PBEsol gives the band of the antisymmetric Si-O stretch of OH bonded to Si (one mode per cell) at the reacting site before the step (O)2Hf(NEtMe)2* + H2O → (O)2Hf(NEtMe)(OH)* + HNEtMe (earlier: Hf(NEtMe)4 binds at O-H and loses NEtMe as HNEtMe, then the grafted group loses NEtMe as HNEtMe to another O-H) on amorphous SiO2 with 4.1 OH per nm² (1.5 nm² cell) (remark: one small patch, and a learned potential made the glass) a mean internuclear distance r of the bonds taking part in the stretch of 1.609 Å.